compound	symmetry	system	functional	result
Mo2 O8 Zr1	No. 15	-1.5% [001] uniaxial strain	DFT-r2SCAN	E_strain 1.439 meV/atom; uniaxial stress (tension positive) -2.355 GPa
F4 K2 O2 W1	No. 12	-	DFT-r2SCAN	average high-frequency dielectric constant 2.512; mean long-wavelength refractive index 1.585